[DFT-r2SCAN] MnSc3S4 (No. 221) (remark: doubtful: the cell and its end members may not have kept one structure): mixing energy relative to ScS and MnS in the Fm-3m structure = -6.979 meV atom⁻¹